| Crystal | Space group | Functional | Formation enthalpy [eV per atom] |
|---|---|---|---|
| monoclinic HfSnO3 | P2_1/c, no. 14 | DFT (r2SCAN) | -2.80 |